[TaO(C6H5O3)(OH)3]⁻ dissolved in water, distorted octahedral, singlet, ligand bound by 1 carbonyl O and 1 phenolic O; ligand, in any protonation state: maltolate | B3LYP-D4/C-PCM with no outer waters | bond length Ta–O(phenolic) 2.104 angstrom | bond length between tantalum and the ligand's carbonyl O 2.358 angstrom | Ta–oxo bond length 1.788 angstrom | shortest bond distance r(Ta–OH) 2.002 angstrom | maximum Ta–O bond length to a hydroxide ligand 2.010 angstrom